First-principles data

Q: What does r2SCAN+rVV10 on rev-vdW-DF2 geometries give for an ordered monolayer of the phosphonic acid C2H7O3P (R-PO(OH)2 → RPO3H* + ½ H2, R = ethyl) on bare Pt(111) (5 molecules per nm², 1 per cell) (remark: this kind of calculation missed its lab check; such changes were mostly too negative; includes a rearrangement of the surface)?
A: The Φ_coated − Φ_uncoated is -2.32 eV.

Q: What does BEEF-vdW on rev-vdW-DF2 geometries give for an ordered monolayer of the phosphonic acid C12H27O3P (R-PO(OH)2 → RPO3H* + H*, R = dodecyl, H* on a surface anion) on bare hexagonal La2O3(0001) (3.74 molecules per nm², 2 per cell) (remark: this kind of calculation missed its lab check; such changes were mostly too negative; protons moved, so the layer isn't quite the equation's product; includes a rearrangement of the surface)?
A: The coating-induced vacuum level shift without band bending is -0.10 eV.